Computed values

- CF2 on bare wurtzite-structured ZnO(10-10), undissociated, 0.75 molecules/nm²: r2SCAN+rVV10 (remark: a bond of the surface opens) shortest interfacial C-Zn bond, adsorbate C to substrate Zn 1.98 Å, shortest interfacial C-O bond, adsorbate C to substrate O 1.39 Å, largest C-F bond length change, adsorbed minus free molecule 0.068 Å
- amorphous In-Zn oxide (In:Zn = 1:3), O atom (bonded to 2 In and 2 Zn; 2.85 Å from the defect) at an O vacancy (charge 0; the missing O was bonded to 4 Zn; nearest metals Zn at 1.5 Å, Zn at 1.9 Å, Zn at 2.2 Å, Zn at 2.3 Å and Zn at 3.3 Å): HSE06 on r2SCAN geometries (remark: such values missed their lab check; a learned potential made the glass; includes a lasting rearrangement of the glass) C_Q (e²qQ/h) of ¹⁷O -2.50 MHz
- elementary step CC(O)CHC(C)O* + * → CC(O)CHCO* + C* on Rh(211): r2SCAN+rVV10//rev-vdW-DF2 (remark: not checked against measurements; the slab's lower magnetic state isn't used) reaction energy with each species adsorbed separately -0.12 eV
- diffusion of the Mo self-interstitial along the coincidence interface of tetragonal MoSi2(110) with N-terminated WC-type TaN(0001), 4:9 lattice match, 0.1° rotation, strains of 2.8% and 2.5% in TaN: RPBE (remark: the same calculation in r2SCAN missed its lab check; an idealized interface; not relaxed in its magnetic state) segregation energy referenced to the identical defect in bulk MoSi2 (negative values favor segregation) -7.88 eV
- SiH2(NEt2)2 adsorbed on bare Mo(110), undissociated, 0.65 molecules/nm²: r2SCAN+rVV10 (remark: this method missed its lab check; at best metastable, as a reacted form is lower in r2SCAN+rVV10) adsorption energy (negative if bound) -3.75 eV
- 4H-SiC, substitutional Br impurity at the C site, 4H polytype, C(h) site, q = +3, no phonon-carrier scattering, defect concentration 1×10²⁰ cm⁻³: HSE06 (partly with r2SCAN force constants) + T-matrix and Boltzmann transport (remark: the same calculation in r2SCAN missed its lab check on dopants that give free carriers; the defect's scattering is probably a little low; from a small supercell, whose images affect the defect strongly) mean defect-induced phonon scattering rate at 2 THz 0.70 ns⁻¹, mean defect-induced phonon scattering rate at 3 THz 5.7 ns⁻¹, mean defect-induced phonon scattering rate at 4 THz 54 ns⁻¹, mean defect-induced phonon scattering rate at 6 THz 180 ns⁻¹, mean defect-induced phonon scattering rate at 8 THz 110 ns⁻¹, mean defect-induced phonon scattering rate at 12 THz 100 ns⁻¹
- the reaction Ti(C2H5)CpCl2* + H* → TiCpCl2* + C2H6* on Al-terminated Al3Ti(110): rev-vdW-DF2 (remark: this method missed its lab check; a bond is so stretched that an adsorbate may be little more than its pieces; the barrier may be far too high, as the path may not begin at the reactant's lowest pose; the path may not begin at the reactant's pose) Ea relative to separately adsorbed reactants 0.90 eV
- bond scission in Mo(NH2)F* to give MoF* and NH2* on a β-Mo2N(001) slab terminated by Mo and N atoms: harmonic transition-state theory on r2SCAN+rVV10//rev-vdW-DF2 (remark: the same calculation in rev-vdW-DF2 missed its lab check on barriers) log10(kf/s⁻¹) at 200 °C 2.8, log10(kf/s⁻¹) at 300 °C 4.8, log10(kf/s⁻¹) at 400 °C 6.2, log10 of the reverse rate constant in s⁻¹ at 300 °C, per site at unit coverages 9.1